[r2SCAN] Ta3Mo2Fe (P4/mmm), (110) surface, 8.9 Å film: electronic DOS in a window of about ±0.2 eV centered on the Fermi energy = 0.759 states/eV per atom, spin polarization around the Fermi energy = 2.83 %, largest on-site spin moment = 2.343 μB